| formula | space group | case | functional | remark | average Fermi velocity [×10⁵ m/s] |
|---|---|---|---|---|---|
| shandite Rh3Tl2S2 | - | r²SCAN geometry | DFT-r2SCAN | - | 3.41 |
| Zr5Sn3P | P63/mcm | r2SCAN structure | r²SCAN + spin-orbit coupling | - | 3.66 |
| yttrium disilicide | P6/mmm | r²SCAN geometry | LAK | the lattice has imaginary phonons at 295 K in one or more functionals | 8.26 |
| NbO | Pm-3m | r2SCAN structure | r²SCAN + spin-orbit coupling | - | 6.53 |